With r²SCAN+rVV10, we obtain for K2LiVS4 (space group Fddd, orthorhombic) a calculated band gap of 1.78 eV. Calculations on Y3Ge6N11 (space group P4bm, tetragonal) ((001) plane strained biaxially by +1.5%) with HSE06@PBE yield a calculated band gap of 3.95 eV. With DFT-PBEsol, we obtain for ordered Mg0.25Cd0.25Zn0.5O (space group P3m1, trigonal) a calculated band gap of 0.37 eV. Calculations on ordered In0.5GaAl0.5O3 (space group R3, rhombohedral) (uniaxial strain ∥ [1-100]: -2.25%) with PBE+D3(BJ) yield a calculated band gap of 2.92 eV.